Crystal & System & Method & Remark & Result \\
\hline
the reaction CH3C(CH2)CH3* → CH3C(CH)CH3* + H* on Ir(111) & - & r2SCAN+rVV10//rev-vdW-DF2 & the same calculation in rev-vdW-DF2 missed its lab check & reaction barrier measured from the adsorbed reactant 0.18 eV; apparent activation energy relative to the gas-phase reactant -1.38 eV \\
the reaction H2* → 2 H* on Ru(0001) precovered with 3.9 C2H5 per nm² & 1.02 nm² cell & r2SCAN+rVV10//rev-vdW-DF2 & the same calculation in rev-vdW-DF2 missed its lab check on clean surfaces' barriers; an adsorbed state may be short-lived & reaction barrier measured from the adsorbed reactant 0.21 eV \\
reaction Rh(EtCp)* → Rh* + (EtCp)* on Rh(211) & - & optB88-vdW//rev-vdW-DF2 & the same calculation in rev-vdW-DF2 missed its lab check; an earlier saddle may be higher & reaction barrier measured from the adsorbed reactant 0.55 eV \\
cyclo[CCHCHCHCHCH]_ads → cyclo[CCCHCHCHCH]_ads + H_ads at the molybdenum (110) surface & - & RPBE//rev-vdW-DF2 & - & reaction barrier measured from the adsorbed reactant 0.90 eV \\
CH$_{3}$CH$_{2}$CH$_{2}$CH* → CH$_{3}$CH$_{2}$CH$_{2}$C* + H* on Al/Ir-terminated IrAl(110) & - & optB88-vdW//rev-vdW-DF2 & the same calculation in rev-vdW-DF2 missed its lab check & reaction barrier measured from the adsorbed reactant 0.61 eV \\
surface step SiClOC(CH$_{3}$)(CHC(CH$_{3}$)(O))* → acac* + SiCl* on the Co/Si-terminated CoSi(100) surface & acac: acetylacetonate & r2SCAN+rVV10//rev-vdW-DF2 & the same calculation in rev-vdW-DF2 missed its lab check; the saddle has no imaginary mode on a rigid slab; the slab's lower magnetic state isn't used & reaction barrier measured from the adsorbed reactant 0.58 eV \\
breakdown of SiH$_{2}$CH$_{3}$ already adsorbed on Co/Si-terminated CoSi$_{2}$(110) into CH$_{3}$* and SiH$_{2}$* & - & r2SCAN+rVV10//rev-vdW-DF2 & the same calculation in rev-vdW-DF2 missed its lab check & reaction barrier measured from the adsorbed reactant 1.15 eV \\
surface reaction AlH$_{2}$I_ads → AlHI_ads + H_ads on single-crystal Cu(111) & - & r2SCAN+rVV10//rev-vdW-DF2 & the same calculation in rev-vdW-DF2 missed its lab check & reaction barrier measured from the adsorbed reactant 0.08 eV; apparent activation energy relative to the gas-phase reactant -2.39 eV \\